- 6-layer MoS2 stack with AbA CaC AbA BcB CaC AbA stacking, sites lettered from the bottom, anions in capitals: rev-vdW-DF2 (remark: not checked against measurements) vertical distance between the adjacent surface atomic planes of layers 1 and 2, counted from the bottom 3.017 Å, vertical distance between the adjacent surface atomic planes of layers 2 and 3, counted from the bottom 3.016 Å, vertical distance between the adjacent surface atomic planes of layers 3 and 4, counted from the bottom 3.015 Å, vertical distance between the adjacent surface atomic planes of layers 4 and 5, counted from the bottom 3.015 Å, vertical distance between the adjacent surface atomic planes of layers 5 and 6, counted from the bottom 3.017 Å
- 4-layer GaSe with AbbA CaaC BccB CbbC stacking, sites lettered from the bottom, anions in capitals: optB86b-vdW (remark: not checked against measurements; sensitive to the choice of valence shells) vertical distance between the adjacent surface atomic planes of layers 1 and 2, counted from the bottom 3.211 Å, vertical distance between the adjacent surface atomic planes of layers 2 and 3, counted from the bottom 3.207 Å, vertical distance between the adjacent surface atomic planes of layers 3 and 4, counted from the bottom 3.243 Å